{"compound": "ideal fcc Ir crystal", "system": "pulled normal to (210) at 0 K with the lateral lattice held and no shear, in its smallest cell, which allows no slip, tension positive", "method": "r²SCAN", "axial stress at an applied strain of 18% [GPa]": 48.3, "axial stress at an applied strain of 18.75% [GPa]": 48.2, "axial stress at an applied strain of 19.5% [GPa]": 48.2, "axial stress at an applied strain of 21% [GPa]": 48.1, "axial stress at an applied strain of 24% [GPa]": 48.0, "axial stress at an applied strain of 27% [GPa]": 48.0}
{"compound": "(0001) twin boundary in WC-type TaN", "system": "pulled along its normal at 0 K with the lateral lattice held, 16-site bicrystal 2.9 Å across at its narrowest with boundaries 11 Å apart, 520 eV cutoff, strain counted from the clean bicrystal's length, tension positive", "method": "r²SCAN", "axial stress at an applied strain of 0% [GPa]": -0.2, "axial stress at an applied strain of 3% [GPa]": 22.3, "axial stress at an applied strain of 6% [GPa]": 41.5, "axial stress at an applied strain of 9% [GPa]": 57.8, "axial stress at an applied strain of 12% [GPa]": 71.4, "axial stress at an applied strain of 15% [GPa]": 82.9}
{"compound": "Cd substituting for Al at the Σ9 (221)[1-10] symmetric tilt grain boundary in fcc Al", "system": "one Cd atom per 0.48 nm² of boundary, pulled along its normal at 0 K with the lateral lattice held, 80-site bicrystal 5.6 Å across at its narrowest with boundaries 14 Å apart, strain counted from the clean bicrystal's length, tension positive", "method": "RPBE", "axial stress at an applied strain of 0% [GPa]": -0.4, "axial stress at an applied strain of 3% [GPa]": 2.3, "axial stress at an applied strain of 6% [GPa]": 4.1, "axial stress at an applied strain of 9% [GPa]": 5.5, "axial stress at an applied strain of 12% [GPa]": 6.2, "axial stress at an applied strain of 12.75% [GPa]": 5.5}
{"compound": "substitutional Sn at the Σ7 (321)[-111] symmetric tilt grain boundary in fcc Au", "system": "one Sn atom per 0.32 nm² of boundary, pulled along its normal at 0 K with the lateral lattice held, 44-site bicrystal 5.1 Å across at its narrowest with boundaries 12 Å apart, strain counted from the clean bicrystal's length, tension positive", "method": "GGA-PBEsol", "remark": "not fully relaxed", "axial stress at an applied strain of 11.25% [GPa]": 8.6, "axial stress at an applied strain of 12% [GPa]": 5.9, "axial stress at an applied strain of 15% [GPa]": 6.2, "axial stress at an applied strain of 18% [GPa]": 5.8}